Task: estimate the SevenNet-0 (machine-learned potential) result for a (100)-oriented surface of HfSi<sub>4</sub>C<sub>5</sub> [I-4] (7.1 Å thick).
Answer: surface energy γ 3.36 J m-2

Task: estimate the PBE+rVV10L result for a (001)-oriented surface of rutile GeO<sub>2</sub> (7.2 Å thick) (remark: doubtful: it includes the strain energy of another functional's geometry).
Answer: surface energy γ 2.26 J m-2

Q: What does PET-OMat-S (machine-learned potential) give for a (11-20)-oriented surface of hcp Ti (5.9 Å thick)?
A: The surface energy γ is 1.83 J m-2.
In experiments on Ti (P63/mmc), the mean surface energy is 1.7 J/m².

Q: What does PET-OMat-S (machine-learned potential) give for a (111)-oriented surface of MoCo<sub>3</sub> [Pm-3m] (6.1 Å thick)?
A: The surface energy γ is 2.45 J m-2.

Task: estimate the MACE-MPA-0+D3(BJ) (machine-learned potential) result for a (11-20)-oriented surface of lithium niobite (LiNbO<sub>2</sub>) (4.3 Å thick).
Answer: surface energy γ 1.97 J m-2

Q: What does DFT-PBEsol give for a (11-20)-oriented surface of α-CuGaO<sub>2</sub> (4.5 Å thick)?
A: The surface energy γ is 1.17 J m-2.

Q: What does revTPSS give for a (001)-oriented surface of Ag<sub>4</sub>WO<sub>4</sub> [I4/mmm] (4.8 Å thick) (remark: doubtful: it includes the strain energy of another functional's geometry)?
A: The surface energy γ is 0.29 J m-2.

Q: What does SevenNet-0 (machine-learned potential) give for the (001) surface of RuNiGeSi [P21/m] (19.4 Å film)?
A: The surface energy γ is 0.97 J m-2.

Task: estimate the DFT (LDA) result for a (100)-oriented surface of InGaP<sub>2</sub> [Pmn2<sub>1</sub>] (4.0 Å thick) (remark: doubtful: it includes the strain energy of another functional's geometry).
Answer: surface energy γ 0.68 J m-2

Task: estimate the DFT-PBE result for a (001)-oriented surface of B20 RuGe [P2<sub>1</sub>3] (9.8 Å thick).
Answer: surface energy γ 1.61 J m-2

Q: What does MACE-MPA-0 (machine-learned potential) give for the (010) surface of La2PtAuAl6 [Cm] (8.7 Å film)?
A: The surface energy γ is 1.16 J m-2.

Q: What does DFT-r2SCAN give for the (100) surface of SnPb2S3 [Immm] (8.3 Å film) (remark: doubtful: it includes the strain energy of another functional's geometry)?
A: The surface energy γ is 0.21 J m-2.

Task: estimate the SevenNet-0 (machine-learned potential) result for the (110) surface of PdSe2 [Pa-3] (8.8 Å film).
Answer: surface energy γ 0.15 J m-2

Q: What does DFT-PBEsol give for a (001)-oriented surface of rocksalt CdS [Fm-3m] (13.6 Å thick)?
A: The surface energy γ is 0.39 J m-2.

Task: estimate the SCC-DFTB (tight binding) result for a (0001)-oriented surface of dhcp Ag (11.7 Å thick).
Answer: surface energy γ 1.08 J m-2
When Ag (Fm-3m) is measured, the mean surface energy is 1.14 J/m².

Task: estimate the DFT-r2SCAN result for the (110) surface of CdPdO2 [Pmna] (5.3 Å film) (remark: doubtful: it includes the strain energy of another functional's geometry).
Answer: surface energy γ 1.16 J m-2

Task: estimate the PBE+D3(BJ) result for a (11-20)-oriented surface of CdZnSeTe [P3m1] (6.5 Å thick) (remark: doubtful: it includes the strain energy of another functional's geometry).
Answer: surface energy γ 0.32 J m-2

Task: estimate the DFT-PBE result for a (110)-oriented surface of SiSe<sub>2</sub> [I-42d] (8.5 Å thick).
Answer: surface energy γ 0.45 J m-2

Q: What does DFT-r2SCAN give for a (11-20)-oriented surface of WC-type NbN (7.3 Å thick)?
A: The surface energy γ is 3.18 J m-2.

Task: estimate the PET-OMAD-S (machine-learned potential) result for a (110)-oriented surface of B2 HfRu [Pm-3m] (13.8 Å thick).
Answer: surface energy γ 2.33 J m-2

Task: estimate the DFT-PBE result for a (10-10)-oriented surface of hexagonal close-packed Ni (12.9 Å thick).
Answer: surface energy γ 1.95 J m-2
In the lab, Ni (Fm-3m) shows a mean surface energy of 1.94 J/m² (at melting point, in vacuum, zero creep).

Task: estimate the DFT (LDA) result for a (10-10)-oriented surface of Zr<sub>2</sub>TaC<sub>3</sub> [P-3m1] (11.2 Å thick) (remark: doubtful: it includes the strain energy of another functional's geometry).
Answer: surface energy γ 3.72 J m-2

Q: What does DFT-PBE give for a (10-10)-oriented surface of MgCdZnTe<sub>3</sub> [P6<sub>3</sub>mc] (11.6 Å thick) (remark: doubtful: it includes the strain energy of another functional's geometry)?
A: The surface energy γ is 0.19 J m-2.

Task: estimate the MACE-MPA-0 (machine-learned potential) result for a (110)-oriented surface of CrNbO<sub>4</sub> [I4<sub>1</sub>md] (9.4 Å thick).
Answer: surface energy γ 1.08 J m-2